DFT results

Q: What does r2SCAN give for AuInSe2 [I4/mcm] (with the lattice vectors of TlInSe2)?
A: The calculated electronic band gap is 0.0 eV.

Task: estimate the B3LYP result for zinc-blende GaN [F-43m].
Answer: calculated electronic band gap 3.3 eV
When GaN (F-43m) is measured, the band gap is 3.23 eV (β, 300 K, direct).

Q: What does HSE06@PBE give for W3MoS2Se6 [P3m1] (biaxial ε∥ = +1.6%, (0001) plane)?
A: The calculated electronic band gap is 0.8 eV.

Q: What does PBE+D3(BJ) give for GaAl2P3 [Cmc2_1] (ordered, space group Cmc21, 44% unlike pairs)?
A: The calculated electronic band gap is 1.8 eV.

Task: estimate the BLYP result for MoMn5Ir2 [Amm2] (-0.8% biaxial strain in the (010) plane).
Answer: calculated electronic band gap 0.0 eV

Q: What does WC give for Sr2HfSnO6 [I4/m]?
A: The calculated electronic band gap is 4.1 eV.

Q: What does PBE give for WMo3N4 [P-6m2] (-4.5% [0001] uniaxial strain, lateral dimensions fixed)?
A: The calculated electronic band gap is 0.0 eV.

Task: estimate the GW (G₀W₀@LDA) result for cubic CaTiO3 [Pm-3m].
Answer: calculated electronic band gap 3.4 eV
Measurements on CaTiO3 (Pnma) find a band gap of 3.62 eV.

Q: What does PBE give for Ga4N3As [R3m]?
A: The calculated electronic band gap is 0.0 eV.

Task: estimate the PBE result for LuBiAl2O6 [P4/mmm] (at 10 GPa).
Answer: calculated electronic band gap 3.0 eV

Task: estimate the LAK result for B2 RuGa [Pm-3m].
Answer: calculated electronic band gap 0.0 eV

Q: What does WC give for SrGaSnH [P3m1]?
A: The calculated electronic band gap is 0.3 eV.